Simulation summary

compound  space group  case  method  remark  result
gamma''-iron mononitride (1 1 0) surface  -  9.0-Å-thick slab  revPBE  doubtful  density of states within about 0.2 eV of the Fermi level 0.685 states/eV per atom
GaAl3N3P  P3m1, trigonal  -  revPBE  -  density of states within about 0.2 eV of the Fermi level 0.055 states/eV per atom
MgAgAs-type YAuPb (1 1 0) surface  -  11.9-Å-thick slab  rev-vdW-DF2  -  density of states within about 0.2 eV of the Fermi level 0.479 states/eV per atom
AgNiSn2  P-3m1, trigonal  -  DFT (LDA)  -  density of states within about 0.2 eV of the Fermi level 0.456 states/eV per atom; mean Fermi velocity 7.407 10⁵ m/s
niobium(IV) selenide (NbSe2)  P63/mmc, hexagonal  2D form, 4-layer slab  PBE+D3(BJ)  -  density of states within about 0.2 eV of the Fermi level 0.869 states/eV per atom
α-tungsten diphosphide (1 0 0) surface  -  11.2-Å-thick slab  DFT-PBE  -  density of states within about 0.2 eV of the Fermi level 0.465 states/eV per atom
Pd  Fm-3m  (111) surface, 17.9 Å film  revPBE  -  density of states within about 0.2 eV of the Fermi level 2.211 states/eV per atom
KEuAu2Al2  Cm  (010) surface, 9.7 Å film  DFT-PBE  doubtful  density of states within about 0.2 eV of the Fermi level 0.826 states/eV per atom; spin polarisation near the Fermi level 36.59 %
CuAl3  R-3m  (010) surface, 5.6 Å film  DFT-PBEsol  doubtful  density of states within about 0.2 eV of the Fermi level 0.380 states/eV per atom
Au3CuIn2  -  film with its surfaces parallel to the (110) planes, ~8 Å thick  DFT (LDA)  -  density of states within about 0.2 eV of the Fermi level 0.405 states/eV per atom
platinum (Pt)  -  film with its surfaces parallel to the (111) planes, ~14 Å thick  DFT-PBEsol  -  density of states within about 0.2 eV of the Fermi level 1.870 states/eV per atom
Li2BaGa2  I4/mmm  (100) surface, 7.4 Å film  DFT-PBEsol  doubtful  density of states within about 0.2 eV of the Fermi level 0.438 states/eV per atom